Simulation summary

IrCu3 (space group Cmmm), at 12 GPa / MS2 / average DOS within approximately ±0.2 eV of the Fermi level: 0.528 states/eV per atom / average v_F: 5.209 10⁵ m/s
AlCoPtNi (space group Pmmm), +1% uniaxial strain along [001] / DFT-PBEsol / average DOS within approximately ±0.2 eV of the Fermi level: 1.028 states/eV per atom / average v_F: 2.301 10⁵ m/s / spin polarization P close to the Fermi level: -62.92 % / largest local spin magnetic moment μ_spin: 1.270 μB / E_strain: 0.491 meV atom⁻¹ / uniaxial stress (+ tensile, − compressive): 1.272 GPa